{"compound": "Tl6SeI5", "space_group": "Cm", "system": "dopants close together", "method": "r2SCAN+rVV10", "shortest distance between the two Se atoms [Å]": 2.421}
{"compound": "ordered GaTe0.5Se0.5", "space_group": "P63mc", "method": "r2SCAN+D3(BJ)", "formation energy [eV per atom]": -0.52}
{"compound": "Al4As3Sb", "space_group": "Cm", "method": "HSE06@PBE", "calculated band gap [eV]": 1.62}
{"compound": "Hf2CN", "space_group": "P-3m1", "system": "(10-10) slab, 8.2 Å slab", "method": "PET-OMAD-S (machine-learned potential)", "surface energy [J/m²]": 2.34}